Computed values

The (110) face of bcc elemental iron (space group Im-3m) (thickness t = 9.8 Å) was studied in r2SCAN meta-GGA, where its work function Φ equals 5.02 eV. Experimentally, it has a work function of 5.05 eV (bcc, single crystal, (110) face).
Within optB88-vdW, a sheet of TiSnS4 (space group C2/m) (2 layers) is found to have a work function Φ of 6.59 eV.
Within HSEsol, the (110) surface of RbKCl2 (space group P4/mmm) (6.3 Å film) is found to have an electron affinity χ of 0.98 eV.
Within HSE06@PBE, Cs3TeF (space group Pm-3m) is found to have a calculated max. energy gap near EF of 2.837 eV and a calculated gap between the highest occupied and lowest unoccupied levels of 2.837 eV.
Within HSE06@PBE, the (11-20) face of MgZnSSe (space group P3m1) (thickness t = 6.1 Å) is found to have a calculated bandgap energy of 3.62 eV.
1T-palladium ditelluride was studied in r2SCAN meta-GGA, where its D(E) averaged from about 0.2 eV below to about 0.2 eV above EF equals 0.471 states/eV per atom.
Within DFT (PBE), ZrGa2 (space group Cmmm) is found to have a D(E) averaged from about 0.4 eV below to about 0.4 eV above EF of 0.355 states/eV per atom.
Within optB88-vdW, a neutral In-on-Ga antisite defect (In_Ga) in In2GaSb3 (space group P3m1) (24-site supercell) is found to have a D(E) averaged from about 0.4 eV below to about 0.4 eV above EF of 0.043 states/eV per atom.